First-principles data

We ran evGW@r2SCAN on monoclinic K2TiCl2I4 in C2/m, monoclinic and found that its calculated smallest direct gap is 3.800 eV.